Calculated properties

Within RPBE, Pt3Ni3Ge2Si in Pm is found to have a density of states within about 0.4 eV of the Fermi level of 0.309 states/eV per atom.
In2Sc6CN in Fm-3m was studied in SevenNet-l3i5 (machine-learned potential), where its formation energy equals -0.9 eV per atom.
An iodine-for-tellurium substitution (I_Te) (next to 3 Be and 1 Cd) in Cd2BeTe3 in P3m1 (1/12 substitution) was studied in HSEsol, where its calculated widest gap near the Fermi level equals 0.465 eV and its calculated gap between filled and empty levels equals 0.000 eV.
A neutral vacant oxygen site (Va_O) (next to 1 Hf, 3 O and 2 Ti) in ordered Hf0.5Zr0.25Ti0.25O2 in Pm (vs. pure elements, 24 atoms/cell) was studied in PBEsol, where its formation energy equals 5.0 eV.
The (100) surface of Ni2GeSi in P21 (14.0 Å film) was studied in revPBE, where its work function equals 4.3 eV.
Within PBE, the ordered Ge0.5Si0.5O2 (001) surface in P2/c (4.7 Å thick film) is found to have an ionization energy of 7.8 eV.
A (110)-oriented film of ordered Mg0.5Zn0.5O (around 8 Å thick, {100} surface in the parent cubic setting) was studied in HSE06@PBE, where its electron affinity equals 2.9 eV.
Within PBE, a bismuth-for-tellurium substitution (Bi_Te) in magnesium telluride in Cmc2_1 (+1.5% biaxial strain in the (10-10) plane, 1/16 doping) is found to have a net spin moment of the cell of 0.997 μB and a largest spin moment on one atom of 0.294 μB.